DFT results

1. Cs8Zn8Mo12O47(O2) (No. 1): r²SCAN density 4.55 g/cm³, energy above competing phases 14 meV/atom, cohesive energy 4.98 eV/atom
2. Nd8PoO3(AsO4)7F (P1): r²SCAN density 6.15 g/cm³
3. Sn3O4F4 (No. 13): r2SCAN+rVV10 density 5.82 g/cm³, cohesive energy 4.54 eV/atom
4. Cu9Al (No. 57): r²SCAN density 8.43 g/cm³, energy above competing phases 64 meV/atom, cohesive energy 3.88 eV/atom, states at Fermi level 0.29 per eV per atom
5. HfV3OF17 (No. 7): r2SCAN+U+rVV10 density 4.05 g/cm³, energy above competing phases 50 meV/atom
6. TiCoGa4Al (No. 123): BEEF-vdW density 6.28 g/cm³, states at Fermi level 0.45 per eV per atom
7. CaMg4O5 (No. 87): r²SCAN density 3.51 g/cm³, energy above competing phases 85 meV/atom, cohesive energy 5.25 eV/atom
8. BaCrO3 (No. 62): r²SCAN density 4.84 g/cm³, energy above competing phases 59 meV/atom, cohesive energy 5.45 eV/atom
9. Ca7Mg10Al16Te40 (No. 146): r²SCAN density 4.26 g/cm³, energy above competing phases 55 meV/atom, cohesive energy 3.37 eV/atom
10. MnP-type RhSb: r²SCAN density 9.99 g/cm³, energy above competing phases -53 meV/atom, cohesive energy 4.49 eV/atom, states at Fermi level 0.37 per eV per atom; vs lab value: density 10.27 g/cm³ (X-ray)
11. B6PoO12 (No. 148): r²SCAN density 3.20 g/cm³, energy above competing phases 133 meV/atom, cohesive energy 5.93 eV/atom
12. AgVO3 (No. 63): r²SCAN density 4.13 g/cm³, energy above competing phases 54 meV/atom, cohesive energy 5.01 eV/atom; vs lab value: AgVO3 (orthorhombic): density 5200 kg/m³